| formula | functional | remark | result |
|---|---|---|---|
| Fm-3m Th(110) on P-4m2 InGaSb2(112) [zincblende (110)] | r²SCAN+rVV10 | this method failed a lab check: work of separation | separation work 2.59 J/m^2 |
| W₅Si₃(101) (I4/mcm)/MoO₂(101̄) (P2₁/c) interface | r²SCAN+rVV10 | - | separation work 2.74 J/m^2; shortest nearest-neighbour distance across the interface 1.73 angstrom; contact potential difference Φ(W₅Si₃) − Φ(MoO₂) -0.14 eV |
| CaTe(100) (Fm3̄m)/BaTiO₃(100) (P4mm) interface | r²SCAN+rVV10 | - | separation work 0.66 J/m^2; shortest nearest-neighbour distance across the interface 2.39 angstrom; interfacial dipole energy 0.33 eV |
| Fm-3m VN(100) on I41/amd YSi2(001) | r²SCAN+rVV10 | - | separation work 1.39 J/m^2; shortest nearest-neighbour distance across the interface 2.06 angstrom; contact potential difference Φ(VN) − Φ(YSi₂) -0.69 eV |
| BaWO₄(101) (I4₁/a)/TiO₂(101) (I4₁/amd) interface | r²SCAN+rVV10 | - | separation work 0.91 J/m^2; shortest nearest-neighbour distance across the interface 2.22 angstrom; interfacial dipole energy -2.63 eV |
| MgI₂(0001) (P3̄m1)/Rb₂SnCl₆(111) (Fm3̄m) interface | r²SCAN+rVV10 | - | separation work 0.19 J/m^2; shortest nearest-neighbour distance across the interface 3.67 angstrom; interfacial dipole energy 0.16 eV |
| Pb(001)/RuB₂(210) interface | r²SCAN+rVV10 | - | ideal work of separation (W_sep) 1.66 J/m^2; work of adhesion (limited to the metal's work of cohesion) 0.93 J/m^2; contact angle θ 0 °; equilibrium interface separation deq 1.56 angstrom |
| ZnSe(110) (F4̄3m)/KO(110) (Cmce) interface | r²SCAN+rVV10 | - | separation work 0.47 J/m^2; shortest nearest-neighbour distance across the interface 1.98 angstrom; interfacial dipole energy 2.02 eV |
| Ba₂ZnAs₂(010) (Ibam)/PbS(100) (Fm3̄m) interface | r²SCAN+rVV10 | - | separation work 0.66 J/m^2; shortest nearest-neighbour distance across the interface 2.99 angstrom; interfacial dipole energy -1.21 eV |
| Fe₃O₄(100) (Fd3̄m)/MgSe(100) (Fm3̄m) interface | r²SCAN+rVV10 | this method failed a lab check: work of separation | separation work 0.61 J/m^2 |
| Sr₂Si(001) (Pnma)/La₂O₂S(011̄1) (P3̄m1) interface | r²SCAN+rVV10 | - | separation work 0.64 J/m^2; shortest nearest-neighbour distance across the interface 2.39 angstrom; interfacial dipole energy -0.13 eV |
| InSe(0001) (P6₃/mmc)/CaI₂(0001) (P3̄m1) interface | r²SCAN+rVV10 | - | separation work 0.17 J/m^2; shortest nearest-neighbour distance across the interface 3.83 angstrom; interfacial dipole energy 0.15 eV |